{"compound": "hydroxylated (101) face of α-cristobalite SiO2 with 4.9 OH nm⁻² present as single silanols", "system": "band of the rock of CH3 bonded to N (mixed with the antisymmetric N-C stretch of CH3 bonded to N; bend of OH bonded to Si; the 2nd highest in wavenumber of 3 such; 10 modes per cell) at the reacting site after the step O-SiMe3* + Sn(NMe2)4 → O-Sn(NMe2)3* + SiMe3(NMe2) (earlier: SiMe3(NMe2) binds at O-H and loses NMe2 as HNMe2), computational cell 1.6 nm² in area", "method": "DFT-PBEsol", "remark": "not checked against measurements; the product may have lower forms; rough, from few k-points", "infrared intensity per cell, sum of the two in-plane polarizations [km/mol]": 97}